Calculated properties

crystal, symmetry, theory, theoretical band gap [eV]
In4LuS8Sc, "C2/m, #12", DFT-r2SCAN, 0.0